Relaxed structures from a DFT study of Pt on Mg's site in MgZn7Se8 (F-43m)

They can include metastable forms and reference structures, such as a clean host or a free molecule. Learned potentials proposed many of the starting structures, and made any amorphous part.

A periodic cell (Mg3PtSe32Zn28, charge +2), relaxed in r2SCAN with forces of up to 0.33 eV/Å left:
64
Lattice="0 11.4043 0 -11.4043 0 0 0 0 11.4043" pbc="T T T"
Zn -8.56 8.575 0.049
Zn -2.83 2.84 0.052
Pt -0.086 11.304 0.124
Se -9.955 1.444 1.278
Se -4.268 1.416 1.416
Se -1.411 4.293 1.413
Se -9.987 7.139 1.413
Se -7.108 9.992 1.414
Se -7.17 4.232 1.455
Se -4.268 7.133 1.48
Se -1.533 9.881 1.483
Zn -0.036 2.835 2.816
Zn -5.699 2.852 2.843
Zn -8.555 5.702 2.84
Zn -8.565 11.367 2.818
Zn -2.916 0.024 2.907
Zn -2.871 5.678 2.874
Zn -11.381 8.494 2.901
Zn -5.723 8.528 2.873
Se -7.184 1.454 4.198
Se -9.95 4.218 4.198
Se -9.991 9.995 4.249
Se -1.407 1.41 4.251
Se -4.276 4.25 4.289
Se -7.151 7.12 4.287
Se -1.476 7.144 4.257
Se -4.261 9.924 4.26
Zn -11.384 0.017 5.699
Mg -5.712 0.003 5.712
Zn -2.827 2.836 5.695
Zn -8.534 2.87 5.674
Mg -11.4 5.691 5.712
Zn -5.699 5.7 5.697
Zn -2.869 8.529 5.72
Zn -8.564 8.572 5.69
Se -9.951 1.448 7.095
Se -7.117 4.287 7.117
Se -4.279 7.114 7.146
Se -1.411 9.991 7.11
Se -4.189 1.446 7.183
Se -1.444 4.211 7.177
Se -9.955 7.214 7.181
Se -7.185 9.951 7.173
Zn -8.516 0.078 8.524
Zn -11.324 2.873 8.532
Zn -5.667 2.866 8.524
Zn -8.538 5.736 8.525
Zn -2.831 5.69 8.545
Zn -5.703 8.562 8.54
Zn -0.046 8.582 8.573
Zn -2.824 11.351 8.572
Se -7.085 1.454 9.948
Se -4.195 4.215 9.946
Se -9.95 4.314 9.948
Se -7.185 7.207 9.944
Se -1.3 1.409 10.003
Se -1.415 7.134 9.983
Se -4.27 9.982 9.982
Se -9.98 10.109 9.993
Zn -8.501 2.901 11.315
Zn -5.702 0.016 11.382
Zn -11.385 5.697 11.383
Mg -5.712 5.691 11.392
Zn -2.93 8.471 11.365

A periodic cell (Mg3PtSe32Zn28, charge +2, atomic moments summing to 1.5 μB), relaxed in r2SCAN with forces of up to 0.26 eV/Å left:
64
Lattice="0 11.4043 0 -11.4043 0 0 0 0 11.4043" pbc="T T T"
Zn -5.71 0.005 0.002
Mg -5.698 5.704 0.013
Zn -2.904 2.895 0.063
Zn -8.508 8.498 0.061
Se -9.968 1.435 1.377
Se -4.298 1.435 1.43
Se -1.432 4.299 1.429
Se -9.967 7.104 1.43
Se -7.104 9.968 1.429
Se -1.415 9.99 1.391
Se -7.172 4.228 1.466
Se -4.225 7.175 1.47
Zn -2.865 0.045 2.842
Zn -0.059 2.854 2.843
Zn -11.36 8.538 2.841
Zn -8.548 11.344 2.841
Zn -5.724 2.848 2.877
Zn -8.551 5.677 2.875
Zn -2.86 5.717 2.883
Zn -5.684 8.54 2.882
Se -7.198 1.444 4.225
Se -9.957 4.204 4.225
Se -1.445 7.193 4.227
Se -4.209 9.956 4.227
Se -1.417 1.417 4.269
Se -4.278 4.271 4.277
Se -7.129 7.123 4.277
Se -9.983 9.983 4.268
Zn -11.395 0.003 5.702
Zn -8.573 2.828 5.709
Zn -2.851 2.85 5.695
Zn -5.704 5.696 5.697
Mg -0.005 5.706 5.694
Zn -8.549 8.55 5.697
Zn -2.844 8.556 5.702
Mg -5.696 11.396 5.694
Se -9.987 1.415 7.144
Se -7.132 4.267 7.098
Se -4.269 7.131 7.11
Se -1.408 9.995 7.141
Se -4.216 1.459 7.174
Se -1.453 4.227 7.163
Se -9.942 7.185 7.176
Se -7.173 9.948 7.167
Zn -8.523 0.041 8.545
Zn -11.364 2.876 8.543
Zn -5.701 2.863 8.524
Zn -8.535 5.696 8.524
Zn -2.861 5.692 8.527
Zn -5.705 8.539 8.528
Zn -0.048 8.53 8.556
Zn -2.871 11.356 8.556
Se -4.239 4.239 9.933
Se -7.163 7.164 9.932
Se -7.106 1.437 9.969
Se -1.442 1.475 10.005
Se -9.963 4.292 9.966
Se -1.423 7.109 9.98
Se -9.928 9.962 10.004
Se -4.288 9.977 9.981
Zn -8.513 2.887 11.342
Pt -11.38 0.023 11.358
Zn -11.392 5.687 11.403
Zn -2.882 8.516 11.353

A periodic cell (Mg3PtSe32Zn28, charge +4), relaxed in r2SCAN with forces of up to 0.29 eV/Å left:
64
Lattice="0 11.4043 0 -11.4043 0 0 0 0 11.4043" pbc="T T T"
Mg -5.697 5.713 0.019
Zn -0.017 5.685 0.003
Zn -2.908 2.899 0.082
Zn -8.506 8.498 0.082
Se -1.344 10.061 1.332
Se -4.308 1.434 1.414
Se -1.435 4.29 1.431
Se -9.974 7.102 1.415
Se -4.2 7.212 1.439
Se -7.117 9.975 1.43
Se -10.002 1.405 1.454
Se -7.181 4.227 1.464
Zn -2.88 0.116 2.867
Zn -5.72 2.866 2.879
Zn -0.083 2.9 2.904
Zn -8.542 5.686 2.879
Zn -2.874 5.731 2.861
Zn -11.289 8.523 2.876
Zn -5.68 8.537 2.866
Zn -8.504 11.324 2.906
Se -7.186 1.47 4.241
Se -9.943 4.224 4.239
Se -1.451 7.212 4.192
Se -4.199 9.964 4.19
Se -1.424 1.435 4.294
Se -4.278 4.293 4.274
Se -7.118 7.131 4.274
Se -9.974 9.987 4.297
Zn -8.565 2.85 5.729
Zn -2.883 2.864 5.713
Zn -5.72 5.691 5.714
Mg -0.031 5.713 5.691
Zn -8.543 8.526 5.718
Zn -2.874 8.543 5.673
Mg -5.697 11.381 5.691
Zn -0.016 11.398 5.712
Se -9.999 1.41 7.136
Se -7.136 4.272 7.134
Se -4.278 7.132 7.112
Se -1.434 9.974 7.113
Se -4.24 1.464 7.181
Se -1.468 4.223 7.18
Se -9.946 7.168 7.18
Se -7.187 9.942 7.181
Zn -8.536 0.049 8.523
Zn -11.352 2.884 8.519
Zn -2.883 5.687 8.537
Zn -5.723 8.528 8.537
Zn -0.086 8.5 8.505
Zn -2.907 11.322 8.505
Zn -5.729 2.845 8.555
Zn -8.568 5.678 8.552
Se -4.241 4.221 9.938
Se -7.189 7.165 9.934
Se -7.149 1.416 9.987
Se -1.455 1.397 10.006
Se -9.997 4.267 9.992
Se -1.425 7.107 9.967
Se -10.015 9.949 10.01
Se -4.304 9.987 9.969
Zn -2.881 8.53 11.288
Pt -11.358 0.052 11.361
Zn -8.527 2.887 11.354
Zn -5.729 11.4 11.403

A periodic cell (Mg3PtSe32Zn28, atomic moments summing to 1.6 μB), relaxed in r2SCAN:
64
Lattice="0 11.4043 0 -11.4043 0 0 0 0 11.4043" pbc="T T T"
Zn -8.585 8.595 -0.001
Pt -0.084 11.32 0.169
Se -9.935 1.468 1.34
Se -4.258 1.419 1.414
Se -1.412 4.282 1.413
Se -9.981 7.142 1.415
Se -7.119 9.989 1.414
Se -7.148 4.25 1.454
Se -4.272 7.129 1.472
Se -1.553 9.848 1.498
Zn -8.583 0.01 2.801
Zn -11.392 2.82 2.802
Zn -5.69 2.841 2.833
Zn -8.555 5.707 2.832
Zn -2.853 5.68 2.857
Zn -5.722 8.545 2.858
Zn -0.018 8.522 2.865
Zn -2.879 11.38 2.865
Se -1.413 1.415 4.242
Se -7.167 1.454 4.214
Se -9.946 4.234 4.215
Se -9.985 9.989 4.242
Se -4.27 4.257 4.278
Se -7.142 7.127 4.28
Se -1.469 7.135 4.267
Se -4.266 9.929 4.268
Zn -11.393 0.007 5.686
Mg -5.709 0.011 5.713
Zn -2.824 2.834 5.689
Zn -8.542 2.857 5.677
Mg -11.388 5.692 5.713
Zn -5.693 5.703 5.692
Zn -2.851 8.546 5.723
Zn -8.565 8.579 5.687
Se -9.963 1.438 7.108
Se -7.118 4.284 7.117
Se -4.276 7.124 7.138
Se -1.412 9.991 7.122
Se -4.203 1.448 7.168
Se -1.439 4.219 7.165
Se -9.954 7.201 7.168
Se -7.183 9.964 7.166
Zn -5.672 2.856 8.53
Zn -8.545 5.733 8.53
Zn -2.829 5.689 8.54
Zn -5.71 8.574 8.538
Zn -8.567 0.029 8.573
Zn -2.804 -0.001 8.592
Zn -11.374 2.835 8.57
Zn 0.001 8.599 8.592
Se -4.21 4.228 9.943
Se -7.174 7.194 9.943
Se -7.1 1.445 9.956
Se -1.348 1.412 9.999
Se -9.955 4.301 9.953
Se -1.42 7.133 9.969
Se -4.267 9.98 9.968
Se -9.992 10.055 10
Zn -5.693 0.007 11.388
Zn -2.808 2.818 11.402
Zn -8.52 2.882 11.362
Zn -11.391 5.705 11.388
Mg -5.706 5.697 11.378
Zn -2.899 8.502 11.388

A periodic cell (Mg3PtSe32Zn28, charge -2), relaxed in r2SCAN with forces of up to 0.27 eV/Å left:
64
Lattice="0 11.4043 0 -11.4043 0 0 0 0 11.4043" pbc="T T T"
Zn -5.711 0.003 0.003
Zn -11.402 5.7 0.003
Mg -5.708 5.704 0.017
Zn -8.629 2.774 0.081
Se -10.075 1.331 1.324
Se -4.255 1.428 1.42
Se -1.417 4.286 1.44
Se -9.977 7.146 1.426
Se -4.224 7.182 1.421
Se -7.125 9.986 1.436
Se -7.169 4.23 1.461
Se -1.474 9.93 1.539
Zn -8.636 0.073 2.769
Zn -11.332 2.768 2.77
Zn -5.703 2.83 2.839
Zn -8.569 5.695 2.839
Zn -2.855 5.725 2.831
Zn -5.682 8.552 2.828
Zn -0.022 8.575 2.864
Zn -2.829 11.383 2.862
Se -7.181 1.458 4.226
Se -9.945 4.222 4.227
Se -1.42 1.449 4.281
Se -4.273 4.273 4.264
Se -7.128 7.129 4.262
Se -1.466 7.149 4.264
Se -4.261 9.942 4.263
Se -9.955 9.985 4.28
Mg -5.715 0.011 5.697
Zn 0 0 5.692
Zn -8.572 2.83 5.708
Zn -2.856 2.837 5.724
Mg -11.396 5.69 5.691
Zn -5.715 5.687 5.692
Zn -8.558 8.553 5.716
Zn -2.842 8.568 5.709
Se -9.985 1.424 7.144
Se -7.135 4.269 7.129
Se -4.281 7.126 7.117
Se -1.415 9.98 7.119
Se -4.242 1.436 7.168
Se -1.471 4.268 7.15
Se -9.95 7.151 7.153
Se -7.14 9.937 7.154
Zn -5.698 2.826 8.562
Zn -0.027 2.851 8.576
Zn -8.575 5.703 8.567
Zn -2.853 5.709 8.565
Zn -11.383 8.612 8.61
Zn -5.7 8.552 8.564
Zn -8.563 11.376 8.578
Zn -2.766 11.4 8.638
Se -1.475 1.527 9.93
Se -4.266 4.263 9.94
Se -7.151 7.147 9.941
Se -9.907 9.941 9.933
Se -7.133 1.435 9.986
Se -9.97 4.274 9.989
Se -1.414 7.122 9.967
Se -4.289 9.986 9.972
Pt -0.42 11.021 11.037
Zn -2.829 2.863 11.383
Zn -8.562 8.583 11.376
Zn -2.75 8.655 11.385

A periodic cell (Mg3PtSe32Zn28, charge -1, atomic moments summing to 0.8 μB), relaxed in r2SCAN:
64
Lattice="0 11.4043 0 -11.4043 0 0 0 0 11.4043" pbc="T T T"
Zn -8.556 2.843 0.03
Zn -2.85 8.547 0.026
Pt -0.008 11.387 0.146
Se -4.25 1.415 1.409
Se -1.409 4.261 1.407
Se -9.987 7.152 1.408
Se -7.144 9.993 1.406
Se -9.918 1.492 1.463
Se -7.136 4.267 1.456
Se -4.266 7.138 1.458
Se -1.497 9.909 1.469
Zn -8.567 0.038 2.834
Zn -11.366 2.84 2.838
Zn -5.679 2.847 2.824
Zn -8.554 5.725 2.825
Zn -2.847 5.678 2.826
Zn -5.726 8.556 2.826
Zn -0.036 8.569 2.839
Zn -2.834 11.368 2.843
Se -7.13 1.469 4.243
Se -9.931 4.274 4.245
Se -1.466 7.134 4.242
Se -4.269 9.936 4.243
Se -1.416 1.427 4.255
Se -4.263 4.267 4.272
Se -7.13 7.135 4.274
Se -9.974 9.984 4.252
Zn -11.395 0.002 5.684
Mg -5.699 0 5.714
Zn -2.834 2.831 5.695
Zn -8.534 2.868 5.686
Mg -11.403 5.704 5.713
Zn -5.697 5.697 5.696
Zn -2.866 8.535 5.682
Zn -8.568 8.566 5.691
Se -9.962 1.439 7.099
Se -7.116 4.285 7.142
Se -4.279 7.121 7.138
Se -1.431 9.972 7.091
Se -4.229 1.452 7.167
Se -1.448 4.228 7.161
Se -9.946 7.171 7.163
Se -7.171 9.951 7.158
Zn -2.809 0 8.57
Zn -5.691 2.833 8.569
Zn -0.003 2.81 8.572
Zn -8.569 5.708 8.57
Zn -2.837 5.681 8.558
Zn -11.398 8.592 8.563
Zn -5.721 8.56 8.558
Zn -8.591 11.396 8.568
Se -10.04 10.042 9.943
Se -7.134 1.426 9.975
Se -1.356 1.359 9.952
Se -4.211 4.213 9.957
Se -9.973 4.266 9.976
Se -1.426 7.137 9.965
Se -7.189 7.188 9.958
Se -4.264 9.97 9.967
Zn -2.764 2.765 11.367
Mg -5.699 5.701 11.374
Zn 0.001 5.707 11.385
Zn -8.637 8.637 11.364
Zn -5.694 11.399 11.386

A periodic cell (Mg3PtSe32Zn28, charge +1, atomic moments summing to 0.8 μB), relaxed in r2SCAN:
64
Lattice="0 11.4043 0 -11.4043 0 0 0 0 11.4043" pbc="T T T"
Zn -2.862 2.87 0.044
Zn -8.532 8.54 0.046
Pt -0.008 11.394 0.255
Se -9.853 1.545 1.262
Se -1.55 9.85 1.334
Se -4.285 1.43 1.423
Se -1.415 4.301 1.415
Se -9.97 7.114 1.423
Se -7.098 9.984 1.416
Se -7.127 4.272 1.481
Se -4.277 7.121 1.485
Zn -0.001 2.829 2.773
Zn -0.011 8.533 2.807
Zn -8.573 11.396 2.775
Zn -2.866 11.39 2.808
Zn -5.703 2.839 2.875
Zn -8.558 5.696 2.876
Zn -2.85 5.69 2.876
Zn -5.706 8.548 2.878
Se -7.195 1.443 4.222
Se -1.4 1.401 4.206
Se -9.957 4.207 4.222
Se -1.455 7.173 4.242
Se -4.226 9.945 4.243
Se -10.002 9.999 4.206
Se -4.259 4.254 4.29
Se -7.145 7.141 4.292
Zn -11.394 0.006 5.676
Zn -8.571 2.83 5.712
Zn -2.813 2.816 5.682
Zn -5.696 5.701 5.686
Mg 0.001 5.696 5.711
Zn -8.584 8.588 5.681
Zn -2.834 8.564 5.724
Mg -5.705 11.401 5.71
Se -9.99 1.413 7.144
Se -7.124 4.278 7.106
Se -4.273 7.129 7.12
Se -1.399 10.004 7.141
Se -4.181 1.432 7.175
Se -1.431 4.188 7.177
Se -9.97 7.223 7.176
Se -7.216 9.972 7.177
Zn -5.668 2.852 8.508
Zn -8.551 5.736 8.508
Zn -2.844 5.673 8.517
Zn -5.731 8.559 8.516
Zn -8.586 0.027 8.612
Zn -11.377 2.817 8.612
Zn -0.031 8.593 8.617
Zn -2.811 11.373 8.616
Se -7.086 1.446 9.943
Se -4.222 4.226 9.93
Se -9.954 4.315 9.943
Se -7.177 7.181 9.93
Se -1.435 7.105 9.958
Se -4.296 9.966 9.957
Se -1.375 1.396 10.109
Se -10.006 10.028 10.11
Zn -8.426 2.973 11.299
Zn -2.964 8.438 11.333
Zn -5.693 0.01 11.384
Zn -11.388 5.707 11.384
Mg -5.702 5.701 11.376

A periodic cell (Mg3PtSe32Zn28, charge +1, atomic moments summing to 2.3 μB), relaxed in r2SCAN:
64
Lattice="0 11.4043 0 -11.4043 0 0 0 0 11.4043" pbc="T T T"
Zn -2.864 2.855 0.035
Mg -5.694 5.709 0.003
Zn -8.547 8.538 0.035
Se -9.968 1.435 1.439
Se -4.283 1.426 1.424
Se -7.166 4.236 1.45
Se -1.426 4.279 1.425
Se -9.977 7.118 1.423
Se -4.22 7.181 1.448
Se -7.122 9.975 1.424
Se -1.408 9.995 1.407
Zn -2.846 0.034 2.846
Zn -11.369 8.556 2.844
Zn -5.71 2.859 2.858
Zn -0.036 2.857 2.865
Zn -8.543 5.69 2.857
Zn -2.855 5.714 2.854
Zn -5.687 8.544 2.854
Zn -8.543 11.368 2.863
Se -7.169 1.458 4.234
Se -9.944 4.232 4.235
Se -1.449 7.182 4.22
Se -4.221 9.952 4.22
Se -1.425 1.427 4.283
Se -4.271 4.281 4.269
Se -7.12 7.128 4.27
Se -9.972 9.975 4.28
Zn -8.546 2.854 5.706
Zn -2.861 2.859 5.709
Zn -5.699 5.699 5.696
Mg -0.003 5.71 5.695
Zn -8.541 8.54 5.709
Zn -2.858 8.543 5.687
Zn -11.402 11.398 5.703
Mg -5.694 11.398 5.695
Se -9.976 1.425 7.122
Se -7.121 4.279 7.122
Se -4.274 7.127 7.12
Se -1.426 9.975 7.12
Se -4.235 1.459 7.171
Se -1.452 4.235 7.165
Se -9.942 7.167 7.172
Se -7.167 9.95 7.166
Zn -8.549 0.027 8.545
Zn -11.377 2.852 8.544
Zn -2.861 5.688 8.543
Zn -5.712 8.54 8.542
Zn -0.036 8.538 8.543
Zn -2.863 11.367 8.542
Zn -5.71 2.849 8.551
Zn -8.549 5.689 8.551
Se -4.236 4.23 9.944
Se -7.173 7.167 9.944
Se -7.126 1.422 9.978
Se -1.438 1.432 9.968
Se -9.977 4.272 9.975
Se -1.426 7.119 9.973
Se -9.971 9.965 9.968
Se -4.28 9.974 9.971
Pt -11.382 0.02 11.385
Zn -8.545 2.854 11.376
Zn -0.001 5.693 11.4
Zn -2.845 8.554 11.368
Zn -5.703 11.396 11.4

A periodic cell (Mg3PtSe32Zn28, charge +3, atomic moments summing to 0.7 μB), relaxed in r2SCAN with forces of up to 0.23 eV/Å left:
64
Lattice="0 11.4043 0 -11.4043 0 0 0 0 11.4043" pbc="T T T"
Mg -5.699 5.703 0.013
Zn -2.883 2.874 0.064
Zn -8.527 8.52 0.065
Se -9.977 1.424 1.399
Se -4.285 1.422 1.42
Se -1.419 4.287 1.418
Se -9.981 7.118 1.42
Se -7.113 9.983 1.418
Se -1.403 10.001 1.403
Se -7.176 4.224 1.458
Se -4.224 7.177 1.463
Zn -2.887 0.053 2.884
Zn -5.708 2.859 2.862
Zn -0.059 2.879 2.881
Zn -8.543 5.692 2.86
Zn -2.872 5.699 2.871
Zn -11.352 8.517 2.883
Zn -5.7 8.529 2.871
Zn -8.52 11.342 2.88
Se -7.174 1.463 4.225
Se -9.939 4.227 4.225
Se -1.464 7.176 4.224
Se -4.226 9.938 4.225
Se -1.416 1.421 4.276
Se -4.277 4.269 4.282
Se -7.131 7.122 4.28
Se -9.978 9.983 4.276
Zn -11.388 0.01 5.704
Zn -8.535 2.866 5.696
Zn -2.855 2.852 5.704
Zn -5.703 5.697 5.703
Mg -0.014 5.704 5.7
Zn -8.546 8.543 5.704
Zn -2.871 8.529 5.698
Mg -5.7 11.387 5.7
Se -9.966 1.436 7.113
Se -7.117 4.282 7.12
Se -4.277 7.12 7.131
Se -1.418 9.982 7.11
Se -4.22 1.46 7.174
Se -1.456 4.221 7.174
Se -9.941 7.181 7.175
Se -7.18 9.944 7.177
Zn -8.523 0.06 8.522
Zn -11.344 2.877 8.52
Zn -5.69 2.863 8.533
Zn -8.537 5.708 8.532
Zn -2.857 5.685 8.539
Zn -5.712 8.538 8.539
Zn -0.066 8.519 8.524
Zn -2.883 11.333 8.522
Se -4.223 4.225 9.941
Se -7.178 7.178 9.94
Se -7.115 1.438 9.964
Se -1.398 1.416 9.98
Se -9.965 4.286 9.962
Se -1.422 7.119 9.979
Se -9.985 10.005 9.981
Se -4.283 9.979 9.976
Zn -8.52 2.883 11.341
Zn -2.884 8.518 11.35
Pt -11.385 0.017 11.391
Zn -5.711 0.011 11.386
Zn -11.39 5.689 11.387

A periodic cell (Mg3PtSe32Zn28, atomic moments summing to 1.6 μB), relaxed in r2SCAN with forces of up to 0.33 eV/Å left:
64
Lattice="0 11.4043 0 -11.4043 0 0 0 0 11.4043" pbc="T T T"
Zn -2.801 2.76 0.017
Zn -2.846 8.524 0.019
Se -10.004 1.335 1.37
Se -4.279 1.395 1.43
Se -7.185 4.188 1.432
Se -1.406 4.24 1.417
Se -9.973 7.127 1.401
Se -7.114 9.945 1.411
Se -4.241 7.119 1.464
Se -1.555 9.937 1.557
Zn -5.714 2.824 2.835
Zn -0.005 2.76 2.813
Zn -8.561 5.67 2.82
Zn -0.016 8.526 2.846
Zn -8.575 11.351 2.819
Zn -2.842 5.661 2.853
Zn -5.709 8.513 2.851
Zn -2.912 11.402 2.926
Se -7.172 1.419 4.21
Se -9.95 4.192 4.196
Se -1.451 7.118 4.247
Se -1.419 1.396 4.292
Se -4.265 4.231 4.271
Se -7.126 7.074 4.261
Se -9.975 9.938 4.266
Se -4.259 9.887 4.27
Zn -8.546 2.829 5.668
Zn -2.831 2.826 5.721
Mg -11.391 5.647 5.7
Zn -5.685 5.664 5.696
Zn -8.543 8.513 5.681
Zn -2.836 8.51 5.714
Zn -11.385 11.367 5.698
Mg -5.684 11.397 5.692
Se -9.951 1.406 7.095
Se -7.11 4.238 7.113
Se -4.25 7.077 7.131
Se -7.108 9.89 7.116
Se -1.403 9.946 7.122
Se -4.204 1.421 7.18
Se -1.429 4.19 7.192
Se -9.929 7.129 7.152
Zn -8.445 0.02 8.45
Zn -8.539 5.664 8.539
Zn -5.675 8.511 8.548
Zn -11.373 2.772 8.581
Zn -5.668 2.829 8.552
Zn -2.815 5.672 8.57
Zn -11.37 8.552 8.561
Zn -2.811 11.354 8.581
Se -9.823 9.989 9.833
Se -7.144 7.123 9.933
Se -1.361 1.339 10.008
Se -7.088 1.403 9.96
Se -9.962 4.243 9.97
Se -4.187 4.186 9.955
Se -1.393 7.127 9.983
Se -4.261 9.94 9.978
Zn -8.577 2.766 11.382
Mg -5.688 5.645 11.397
Zn -11.385 5.67 11.397
Zn -8.545 8.546 11.373
Pt -11.397 11.092 11.402
Zn -5.686 11.368 11.398

A periodic cell (Mg3PtSe32Zn28, charge -1, atomic moments summing to 0.8 μB), relaxed in r2SCAN with forces of up to 0.11 eV/Å left:
64
Lattice="0 11.4043 0 -11.4043 0 0 0 0 11.4043" pbc="T T T"
Zn -8.652 8.642 0
Zn -8.597 2.799 0.089
Se -10.038 1.373 1.361
Se -4.229 1.404 1.398
Se -1.402 4.259 1.418
Se -9.966 7.108 1.427
Se -4.246 7.151 1.431
Se -7.135 9.996 1.416
Se -7.133 4.235 1.455
Se -1.449 9.778 1.584
Zn -8.598 0.081 2.781
Zn -11.318 2.804 2.801
Zn -5.668 2.829 2.825
Zn -8.524 5.688 2.842
Zn -2.854 5.684 2.816
Zn -5.706 8.545 2.818
Zn -2.809 11.369 2.84
Zn -11.349 8.476 2.945
Se -7.14 1.457 4.221
Se -9.928 4.248 4.24
Se -4.262 9.938 4.238
Se -1.405 1.43 4.253
Se -4.265 4.269 4.261
Se -7.12 7.138 4.278
Se -1.477 7.107 4.275
Se -9.93 9.984 4.274
Zn -2.846 2.823 5.683
Zn -8.523 2.851 5.679
Mg -11.381 5.695 5.715
Zn -5.695 5.694 5.691
Zn -2.873 8.538 5.692
Zn -8.534 8.57 5.73
Zn -11.394 11.396 5.675
Mg -5.731 11.386 5.707
Se -9.959 1.435 7.097
Se -4.263 1.45 7.138
Se -7.123 4.288 7.133
Se -1.471 4.255 7.133
Se -4.299 7.134 7.139
Se -1.424 9.967 7.088
Se -9.943 7.179 7.175
Se -7.193 9.973 7.218
Zn -2.813 0.005 8.531
Zn -11.346 2.906 8.504
Zn -5.72 2.822 8.559
Zn -8.544 5.729 8.575
Zn -2.875 5.682 8.552
Zn -5.713 8.576 8.583
Zn -0.007 8.588 8.581
Zn -8.653 11.401 8.635
Se -1.417 1.522 9.798
Se -4.253 4.223 9.948
Se -7.148 1.426 9.992
Se -9.939 4.281 9.982
Se -1.429 7.108 9.954
Se -7.196 7.215 9.975
Se -10.119 10.039 10.031
Se -4.247 9.989 9.961
Pt -0.569 11.215 11.268
Zn -2.781 2.812 11.366
Mg -5.717 5.711 11.385
Zn 0 5.685 11.385
Zn -2.799 8.578 11.386
Zn -5.695 11.393 11.381

A periodic cell (Mg3PtSe32Zn28, charge -2), relaxed in r2SCAN:
64
Lattice="0 11.4043 0 -11.4043 0 0 0 0 11.4043" pbc="T T T"
Zn -5.698 11.377 0.027
Zn -8.644 2.765 0.098
Mg -5.658 5.688 0.061
Pt -0.278 10.463 0.226
Se -10.064 1.315 1.374
Se -4.341 1.504 1.438
Se -1.433 4.272 1.435
Se -9.898 7.059 1.38
Se -4.171 7.204 1.386
Se -7.125 9.965 1.441
Se -7.195 4.242 1.46
Se -1.88 9.905 1.929
Zn -11.009 9.069 2.211
Zn -8.561 0.106 2.816
Zn -11.355 2.797 2.769
Zn -5.636 8.523 2.813
Zn -5.736 2.916 2.882
Zn -8.558 5.672 2.895
Zn -2.824 5.801 2.877
Zn -3.058 0.206 3.049
Se -1.384 7.197 4.207
Se -9.923 10.011 4.243
Se -7.152 1.49 4.279
Se -1.425 1.504 4.33
Se -9.972 4.221 4.263
Se -4.264 4.309 4.282
Se -7.103 7.117 4.272
Se -4.351 9.941 4.368
Zn -8.594 2.841 5.736
Zn -2.859 2.899 5.747
Zn -5.7 5.691 5.732
Mg -0.08 5.688 5.688
Zn -8.559 8.529 5.674
Zn -2.805 8.488 5.655
Zn -0.019 11.371 5.68
Mg -5.783 0.003 5.8
Se -7.131 4.256 7.147
Se -9.942 7.114 7.126
Se -4.263 7.117 7.144
Se -1.431 9.965 7.122
Se -10.004 1.398 7.152
Se -4.248 1.468 7.178
Se -1.45 4.216 7.236
Se -7.219 9.913 7.224
Zn -11.366 8.546 8.537
Zn -2.801 0.052 8.591
Zn -5.713 2.828 8.597
Zn -8.582 5.671 8.57
Zn -2.871 5.674 8.591
Zn -5.677 8.539 8.574
Zn -8.617 11.386 8.639
Zn -0.085 2.723 8.667
Se -7.111 7.095 9.932
Se -1.392 7.096 9.941
Se -7.146 1.417 10.016
Se -9.983 4.223 9.984
Se -4.233 4.196 9.987
Se -9.967 9.903 9.985
Se -4.262 10.001 9.96
Se -1.357 1.251 10.101
Zn -2.508 8.831 11.288
Zn -2.754 2.757 11.376
Zn -0.004 5.665 11.399
Zn -8.509 8.519 11.351

A periodic cell (Mg3PtSe32Zn28, charge -2), relaxed in r2SCAN:
64
Lattice="0 11.4043 0 -11.4043 0 0 0 0 11.4043" pbc="T T T"
Zn -8.503 2.853 0.041
Zn -2.155 2.249 0.375
Se -1.366 10.111 1.282
Se -4.24 1.396 1.424
Se -9.95 1.466 1.415
Se -7.106 4.301 1.434
Se -9.986 7.157 1.375
Se -4.241 7.171 1.377
Se -7.135 9.976 1.361
Se -1.366 4.289 1.467
Zn -0.056 8.656 2.707
Zn -5.672 2.863 2.808
Zn -8.577 5.711 2.805
Zn -2.886 5.699 2.797
Zn -5.72 8.528 2.771
Zn -2.812 11.316 2.808
Zn -8.598 11.383 2.769
Zn -11.321 2.85 2.88
Se -1.457 7.187 4.12
Se -7.213 1.487 4.155
Se -4.278 4.282 4.244
Se -7.145 7.137 4.229
Se -4.273 9.916 4.192
Se -10 9.983 4.234
Se -1.428 1.427 4.251
Se -9.926 4.292 4.273
Mg -5.772 0 5.582
Zn -2.878 8.49 5.613
Zn -0.028 0.012 5.7
Zn -8.558 2.856 5.717
Zn -2.807 2.898 5.731
Zn -5.725 5.7 5.664
Mg -0.101 5.718 5.68
Zn -8.594 8.544 5.664
Se -4.344 1.454 7.024
Se -1.437 9.89 7.034
Se -9.929 1.374 7.128
Se -7.116 4.269 7.105
Se -4.29 7.111 7.077
Se -9.985 7.168 7.124
Se -7.148 9.913 7.092
Se -1.414 4.222 7.151
Zn -3.022 11.219 8.342
Zn -2.882 5.584 8.487
Zn -8.583 5.688 8.479
Zn -5.738 8.491 8.507
Zn -5.631 2.886 8.585
Zn -11.377 8.595 8.603
Zn -8.541 11.299 8.55
Zn -10.967 2.238 9.215
Se -1.844 1.524 9.492
Se -7.116 1.422 9.943
Se -1.437 7.107 9.926
Se -7.244 7.179 9.902
Se -4.321 9.901 9.937
Se -4.205 4.219 9.967
Se -9.912 4.296 10.001
Se -10.077 10.105 9.986
Pt -0.21 0.736 11.165
Mg -5.685 5.718 11.27
Zn -8.66 8.65 11.306
Zn -5.671 0.011 11.358
Zn -0.019 5.699 11.368
Zn -2.755 8.597 11.401
